| Crystal | Space group | System | Theory | Result | observed |
|---|---|---|---|---|---|
| Sc4ZnC2Bi | P-6m2 | Lu substituting for Sc (site 2 of 2), 1 in 16 | r2SCAN | lattice constant a 3.392 Å; c lattice constant 14.59 Å; average distance from the dopant site to its 3 nearest neighbors 2.461 Å; volumetric strain based on volume per atom 0.547 % | - |
| HfCu4Al | F-43m | - | r2SCAN | lattice constant a 6.881 Å | - |
| PbBiO2F | P21/m | - | HSE06 | lattice constant a 6.638 Å; unit cell dimension b 3.853 Å; c lattice constant 7.793 Å; volumetric mass density 8.419 g/cc; mean NN distance 2.352 Å; lattice angle β of the conventional cell 112.4 ° | - |
| La2Ni3IrSn4 | C222 | Sn-site Pb (PbSn) (site 2 of 3), 1/12 substitution | PBEsol | lattice constant a 6.291 Å; unit cell dimension b 6.298 Å; c lattice constant 10.25 Å; average distance from the dopant site to its 4 nearest neighbors 2.611 Å; volumetric strain based on volume per atom 0.625 % | - |
| PbZnSeTe | P2/m | - | r2SCAN | lattice constant a 7.200 Å; unit cell dimension b 4.204 Å; c lattice constant 7.354 Å; volumetric mass density 7.527 g/cc; mean NN distance 2.853 Å; mean interatomic distance between zinc and its 6 nearest neighbouring atoms 2.834 Å | - |
| MgVGe | P4/nmm | - | r2SCAN | lattice constant a 3.827 Å; c lattice constant 6.804 Å | - |
| Tl2PtCl6 | Fm-3m | Br substituting for Cl, 1 in 24 | r2SCAN | lattice constant a 9.870 Å; average distance from the dopant site to its nearest neighbor 2.459 Å; volumetric strain based on volume per atom 0.747 % | - |
| CaMgP | I4/mmm | Mg-site Zn (ZnMg), 1/10 substitution | r2SCAN | lattice constant a 4.111 Å; c lattice constant 14.96 Å; average distance from the dopant site to its 8 nearest neighbors 2.853 Å; volumetric strain based on volume per atom -0.689 % | - |
| KYO2 | P63/mmc | - | PBEsol | lattice constant a 3.432 Å; c lattice constant 12.33 Å | - |
| Mn2V3O8 | C2/m | Bi substituting for Mn, 1 in 4 | r2SCAN | lattice constant a 10.82 Å; unit cell dimension b 5.899 Å; c lattice constant 4.918 Å; average distance from the dopant site to its 6 nearest neighbors 2.336 Å; volumetric strain based on volume per atom 4.966 % | - |
| MnNiZn6 | P4/mmm | - | r2SCAN | lattice constant a 5.331 Å; c lattice constant 3.714 Å | - |
| Sr3GaSb3 | P21/c | Ga-site Cd (CdGa) (site 1 of 2), 1/8 substitution | r2SCAN | lattice constant a 11.80 Å; unit cell dimension b 14.61 Å; c lattice constant 13.57 Å; average distance from the dopant site to its 4 nearest neighbors 2.872 Å; volumetric strain based on volume per atom 0.389 % | - |
| ErAu4 | I4/m | - | PBEsol | lattice constant a 6.640 Å; c lattice constant 4.189 Å; volumetric mass density 17.18 g/cc; mean NN distance 2.926 Å; minimum distance between any two atoms 2.915 Å | - |
| Heusler ScNi2Ga | - | Sc-site Ti (TiSc), 1/8 substitution | r2SCAN | lattice constant a 5.969 Å; average distance from the dopant site to its 8 nearest neighbors 2.495 Å; volumetric strain based on volume per atom -0.913 % | - |
| MgTi3N | R-3m | Ti-site Zr (ZrTi), 1/21 substitution | r2SCAN | lattice constant a 5.949 Å; c lattice constant 7.266 Å; average distance from the dopant site to its 2 nearest neighbors 2.241 Å; volumetric strain based on volume per atom 1.273 % | - |
| Cu2SnTe3 | Cm | Cu-site Zn (ZnCu), 1/10 substitution | r2SCAN | lattice constant a 7.525 Å; unit cell dimension b 13.03 Å; c lattice constant 4.397 Å; average distance from the dopant site to its 4 nearest neighbors 2.666 Å; volumetric strain based on volume per atom 1.507 % | - |
| CoNiZn2 | Fm-3m | Ni-site Fe (FeNi), 1/8 substitution | r2SCAN | lattice constant a 5.752 Å; average distance from the dopant site to its 8 nearest neighbors 2.550 Å; volumetric strain based on volume per atom 3.408 % | - |
| CsAuH3 | I4/mmm | - | HSE06 | lattice constant a 6.507 Å; c lattice constant 9.214 Å; volumetric mass density 5.668 g/cc; mean NN distance 1.977 Å; minimum distance between any two atoms 1.636 Å | - |
| silver indium telluride | I-42d | - | PBEsol | lattice constant a 6.475 Å; c lattice constant 12.62 Å | a = 6.42, c = 12.59 Å (chalcopyrite, 298 K) |
| Pb5HgTe6 | C2/m | - | r2SCAN | lattice constant a 7.920 Å; unit cell dimension b 13.70 Å; c lattice constant 7.944 Å; volumetric mass density 8.186 g/cc; mean NN distance 3.181 Å; lattice angle β of the conventional cell 109.6 ° | - |
| K2Cu3Se4O12 | P-1 | Cl substituting for O (site 5 of 6), 1 in 24 | r2SCAN | lattice constant a 5.502 Å; unit cell dimension b 7.451 Å; c lattice constant 8.488 Å; average distance from the dopant site to its nearest neighbor 2.316 Å; volumetric strain based on volume per atom 6.080 % | - |
| titanium(IV) sulfide | P42/mnm | - | r2SCAN | lattice constant a 5.865 Å; c lattice constant 3.423 Å; volumetric mass density 3.158 g/cc; mean NN distance 2.369 Å; mean interatomic distance between titanium and its 6 nearest neighbouring atoms 2.416 Å | TiS2 (P-3m1): density = 3.22 g/cm³ (293 K) |
| scandium sesquisulfide | C2/c | - | HSE06 | lattice constant a 6.495 Å; unit cell dimension b 10.95 Å; c lattice constant 6.348 Å; volumetric mass density 2.912 g/cc; mean NN distance 2.534 Å; lattice angle β of the conventional cell 109.9 ° | Sc2S3 (orthorhombic, Fddd): density = 2.91 g/cm³ (298 K) |
| SrIr5Zn7 | C2 | Cd substituting for Zn (next to 5 Ir, 1 Sr and 4 Zn), 1 in 14 | r2SCAN | lattice constant a 10.40 Å; unit cell dimension b 8.633 Å; c lattice constant 5.500 Å; average distance from the dopant site to its 10 nearest neighbors 2.839 Å; volumetric strain based on volume per atom 1.236 % | - |